Calculated properties

At the PBEsol level, Cd₆Hg₂S₇Se (P3m1, #156) ((112̄0)-plane biaxial strain: +2%, cell clamped out of plane) shows an energy relative to the unstrained cell of 7.874 meV/atom and a mean in-plane stress, positive in tension of 2.418 GPa.

According to r2SCAN, InPt₂Y₂ (P4/mbm, #127) (biaxial ε∥ = +3%, (001) plane) has an energy relative to the unstrained cell of 19.54 meV/atom and a mean in-plane stress, positive in tension of 4.696 GPa.

At the PBEsol level, trirutile Bi₂MgO₆ (biaxial ε∥ = -1%, (001) plane) shows an energy relative to the unstrained cell of 1.911 meV/atom and a mean in-plane stress, positive in tension of -2.101 GPa.

At the MACE-MPA-0 (machine-learned potential) level, Cu₇Au₃ (C2/m, #12) (ε_[100] = -1.2%, uniaxial) shows an energy relative to the unstrained cell of 0.698 meV/atom and a uniaxial stress, positive in tension of -1.350 GPa.

According to LDA, thortveitite-type In₂Ge₂O₇ (C2/m, #12) (biaxial ε∥ = -3.6%, (100) plane) has an energy relative to the unstrained cell of 17.42 meV/atom and a mean in-plane stress, positive in tension of -5.942 GPa.

At the PBEsol level, Pt₃Rb₂S₄ (Fmmm, #69) (biaxial ε∥ = -2%, (001) plane) shows an energy relative to the unstrained cell of 5.982 meV/atom and a mean in-plane stress, positive in tension of -1.906 GPa.

At the PBEsol level, wurtzite GaAs (P63mc) (+3% biaxial strain in the (11-20) plane, other dimensions held) shows an energy relative to the unstrained cell of 19.49 meV/atom and a mean in-plane stress, positive in tension of 4.415 GPa.

At the PET-OMat-S (machine-learned potential) level, IrFe₄ (I4/m, #87) (biaxial ε∥ = -2.4%, (100) plane) shows an energy relative to the unstrained cell of 11.92 meV/atom and a mean in-plane stress, positive in tension of -6.677 GPa.

According to GFN1-xTB (tight binding), Al₅As₄Sb (I4̄, #82) (ε_[001] = +2.25%, uniaxial) has an energy relative to the unstrained cell of 1.678 meV/atom and a uniaxial stress, positive in tension of 1.103 GPa.

At the MACE-MPA-0 (machine-learned potential) level, PtCo₂ (P3̄m1, #164) (biaxial ε∥ = -1%, (0001) plane) shows an energy relative to the unstrained cell of 4.096 meV/atom and a mean in-plane stress, positive in tension of -5.194 GPa.

At the PET-OMat-S (machine-learned potential) level, Ni₆Ti₇ (R3̄m, #166) ((0001)-plane biaxial strain: +1.5%, cell clamped out of plane) shows an energy relative to the unstrained cell of 6.537 meV/atom and a mean in-plane stress, positive in tension of 4.836 GPa.

According to LDA, Pt6AgAu (P4/mmm) (+3% biaxial strain in the (001) plane) (remark: doubtful) has an energy relative to the unstrained cell of 16.34 meV/atom.

According to PET-MAD-S 1.6 (machine-learned potential), Pt₈Ti (I4/mmm, #139) (ε_[110] = -1%, uniaxial) has an energy relative to the unstrained cell of 0.967 meV/atom and a uniaxial stress, positive in tension of -2.026 GPa.

According to HSE12, Ga₂Pd₄Mg₃ (P3̄m1, #164) (biaxial ε∥ = +1.2%, (0001) plane) (remark: doubtful) has an energy relative to the unstrained cell of 3.347 meV/atom.

According to HSE06, Mg2In4AlZnSn4 (I222) (-0.5% biaxial strain in the (010) plane) has an energy relative to the unstrained cell of 0.369 meV/atom and a mean in-plane stress, positive in tension of -0.495 GPa.

According to rigid-ion Morse (force field), MgGeO₃ ilmenite (ε_[0001] = +0.5%, uniaxial) has an energy relative to the unstrained cell of 0.211 meV/atom and a uniaxial stress, positive in tension of 1.344 GPa.

According to HSE06, Sb₂InSn (P4/mmm, #123) (biaxial ε∥ = -3%, (001) plane) (remark: doubtful) has an energy relative to the unstrained cell of 29.18 meV/atom.

At the PET-OMAD-S (machine-learned potential) level, Tl₃AsSe₃ (R3m, #160) (ε_[11̄00] = +1.5%, uniaxial) shows an energy relative to the unstrained cell of 0.186 meV/atom and a uniaxial stress, positive in tension of 0.131 GPa.

According to LDA, Hg3ZnS2Te2 (P3m1) (-1.2% biaxial strain in the (0001) plane) has an energy relative to the unstrained cell of 2.657 meV/atom and a mean in-plane stress, positive in tension of -1.153 GPa.

According to PET-MAD-S 1.6 (machine-learned potential), GaIn₅N₅As (Cm, #8) (biaxial ε∥ = +2%, (001) plane) has an energy relative to the unstrained cell of 7.224 meV/atom and a mean in-plane stress, positive in tension of 3.425 GPa.

At the r2SCAN level, Al₂TeO₆ (P3̄1m, #162) (biaxial ε∥ = +3%, (112̄0) plane) shows an energy relative to the unstrained cell of 24.29 meV/atom and a mean in-plane stress, positive in tension of 13.69 GPa.

According to GFN1-xTB (tight binding), Al₇InN₂P₆ (Pmm2, #25) (ε_[010] = -2.4%, uniaxial) has an energy relative to the unstrained cell of 3.240 meV/atom and a uniaxial stress, positive in tension of -2.176 GPa.

At the r2SCAN level, ilmenite-type TiZnO₃ (biaxial ε∥ = +2%, (0001) plane) shows an energy relative to the unstrained cell of 10.49 meV/atom and a mean in-plane stress, positive in tension of 8.216 GPa.

At the r2SCAN level, Sn₅Ge₁₀Pb (P3m1, #156) ((0001)-plane biaxial strain: +2%, cell clamped out of plane) (remark: doubtful) shows an energy relative to the unstrained cell of 8.146 meV/atom.

At the MACE-MPA-0 (machine-learned potential) level, La2LuNiAl3Ge2 (Amm2) (+3% uniaxial strain along [010]) shows an energy relative to the unstrained cell of 2.336 meV/atom and a uniaxial stress, positive in tension of 1.170 GPa.

According to PET-OMat-S (machine-learned potential), Be2Mg3Se2Te3 (R3m) (-1% biaxial strain in the (0001) plane) has an energy relative to the unstrained cell of 1.303 meV/atom and a mean in-plane stress, positive in tension of -0.808 GPa.

At the MACE-MPA-0 (machine-learned potential) level, Ni3HgAlGa (Pmmm) (+1% biaxial strain in the (001) plane) shows an energy relative to the unstrained cell of 1.002 meV/atom and a mean in-plane stress, positive in tension of 1.186 GPa.

According to MACE-MPA-0 (machine-learned potential), Zn₂Au₂Ba₃P₄ (P3̄m1, #164) (biaxial ε∥ = -2%, (0001) plane) has an energy relative to the unstrained cell of 7.426 meV/atom and a mean in-plane stress, positive in tension of -2.528 GPa.

According to PBEsol, Fe₄ReV (F4̄3m, #216) ((001)-plane biaxial strain: +2%, cell clamped out of plane) has an energy relative to the unstrained cell of 17.31 meV/atom and a mean in-plane stress, positive in tension of 10.94 GPa.

According to rVV10, beta-acetonitrile (C₂H₃N) (ε_[010] = +3%, uniaxial) has an energy relative to the unstrained cell of 0.455 meV/atom and a uniaxial stress, positive in tension of 0.496 GPa.

At the PET-MAD-S 1.6 (machine-learned potential) level, A15 IrV₃ (Pm3̄n, #223) (under +4.5% shear between [110] and [001]) shows an energy relative to the unstrained cell of 10.03 meV/atom and a shear stress of 5.322 GPa.

According to PET-OMat-S (machine-learned potential), MoBaF₆ (R3̄, #148) (under +1.12% shear between [112̄0] and [0001]) has an energy relative to the unstrained cell of 0.043 meV/atom and a shear stress of 0.371 GPa.